Simulation summary

When Na3Ge3Mo2O12 in Ia-3d is calculated with r2SCAN, the density is 4.68 g/cm³, the energy above competing phases is 56 meV/atom, the cohesive energy is 4.97 eV/atom and the states at Fermi level is 0.24 per eV per atom. We ran r2SCAN on MgPt in P4/mmm and found that its density is 11.79 g/cm³, its energy above competing phases is -99 meV/atom, its cohesive energy is 4.61 eV/atom and its states at Fermi level is 0.20 per eV per atom. When AgCuZnGeTe4 in I-4 is calculated with HSE06, the calculated least direct gap is 0.99 eV and the calculated band gap with spin-orbit coupling is 0.73 eV. We ran r²SCAN, against HSE06's band edges on a Ge interstitial defect (Ge_i) in ordered In1.5Ga0.5O3 in Ia-3 and found that its defect's deepest level, from the nearer band edge is 0.76 eV.